Calculated properties

(0001)-oriented wurtzite Al$_{0.67}$Sc$_{0.33}$N between short-circuited titanium-terminated TiN(111) electrodes, 8 cation planes thick, ordered alloy with zigzag chains of the rarer cation, rock-salt TiN strained to fit the film, abrupt single-domain model, with Ta in place of the metal of the electrode's first plane at its top interface, polarized toward the top interface, at the interface that the polarization points toward by r²SCAN+rVV10 (remark: not checked against measurements; the electrode is strained by up to 5.6%) → Sc(film)–Ta(electrode) contacts per unit interface area 25.3 per nm², minimum distance between Sc in the film and Ta in the electrode 2.85 Å, mean interfacial bond length between film Sc and electrode Ta 3.72 Å, Al(film)–Ta(electrode) contacts per unit interface area 21.7 per nm², minimum distance between Al in the film and Ta in the electrode 3.06 Å, mean interfacial bond length between film Al and electrode Ta 3.09 Å